Calculated properties

Calculations on a nitrogen dangling bond with two Ga neighbours and one Al neighbour plus an added H atom, near the interface of Si3N4 grown on the polar faces of Al0.25Ga0.75N (in the Al0.25Ga0.75N, 1.0 Å away from interface 2 with Si3N4, nitrogen face (000-1)) with r2SCAN (remark: one site in one model; the defect moves or rebonds away from this site; a lower structure may be missing; not checked against measurements) yield a dissociation energy to interstitial H 5.8 Å inside the Al0.25Ga0.75N, Fermi level at the middle of the Al0.25Ga0.75N band gap of 1.29 eV and an E_bind(H) w.r.t. H_i 5.8 Å into Al0.25Ga0.75N, positive if bound, E_F at CBM(Al0.25Ga0.75N) of 0.77 eV.